| Compound | Method | Remark | Result |
|---|---|---|---|
| single Mo atom adsorbed at a close-packed step of Ir(100) | transition-state theory on RPBE with r2SCAN+rVV10's prefactor | the same calculation in r2SCAN+rVV10 missed its lab check on barriers; the prefactor is assumed, and may be tenfold off | exchange rate per path for step descent at 25 °C 3e-05 s⁻¹; exchange rate per path for step descent at 100 °C 0.083 s⁻¹; exchange rate per path for step descent at 250 °C 680 s⁻¹; exchange rate per path for step descent at 400 °C 100000 s⁻¹ |
| a single Al adatom at a close-packed step of Cu(100) | transition-state theory on RPBE with r2SCAN+rVV10's prefactor | the same calculation in r2SCAN+rVV10 missed its lab check on barriers; the prefactor is assumed, and may be tenfold off | exchange rate per path for step descent at 25 °C 7.8e+07 s⁻¹; exchange rate per path for step descent at 100 °C 7.6e+08 s⁻¹; exchange rate per path for step descent at 250 °C 1e+10 s⁻¹; exchange rate per path for step descent at 400 °C 4.3e+10 s⁻¹ |
| one Ta adatom at the A step of Co(0001), the step with a square microfacet | transition-state theory on RPBE | the same calculation in r2SCAN+rVV10 missed its lab check on barriers; the prefactor is assumed, and may be tenfold off | exchange rate per path for step descent at 25 °C 5.3e+09 s⁻¹; exchange rate per path for step descent at 100 °C 1.8e+10 s⁻¹; exchange rate per path for step descent at 250 °C 6.9e+10 s⁻¹ |
| a single Al adatom at a close-packed step of Mo(110) | transition-state theory on RPBE with r2SCAN+rVV10's prefactor | the same calculation in r2SCAN+rVV10 missed its lab check on barriers; the prefactor is assumed, and may be tenfold off | exchange rate per path for step descent at 25 °C 6.3e-05 s⁻¹; exchange rate per path for step descent at 100 °C 0.15 s⁻¹; exchange rate per path for step descent at 250 °C 1100 s⁻¹; exchange rate per path for step descent at 400 °C 150000 s⁻¹ |
| isolated Ru adatom at the A step of stepped Ru(0001), the step having a square microfacet and Al in every third edge site | transition-state theory on RPBE with PBEsol's prefactor | the same calculation in r2SCAN+rVV10 missed its lab check on barriers; the added element's arrangement is assumed; the prefactor is assumed, and may be tenfold off | exchange rate per path for step descent at 25 °C 45000 s⁻¹; exchange rate per path for step descent at 100 °C 1.7e+06 s⁻¹; exchange rate per path for step descent at 250 °C 1.1e+08 s⁻¹; exchange rate per path for step descent at 400 °C 1.1e+09 s⁻¹ |
| single Rh adatom at an Ru-substituted A-type step of Rh(111), with every second edge atom replaced by Ru | transition-state theory on r2SCAN+rVV10 with PBEsol's prefactor | this method missed its lab check on barriers; the slab's magnetism may be an artefact; the added element's arrangement is assumed; the prefactor is assumed, and may be tenfold off | exchange rate per path for step descent at 25 °C 7.6e+07 s⁻¹; exchange rate per path for step descent at 100 °C 6.2e+08 s⁻¹; exchange rate per path for step descent at 250 °C 6.8e+09 s⁻¹; exchange rate per path for step descent at 400 °C 2.6e+10 s⁻¹ |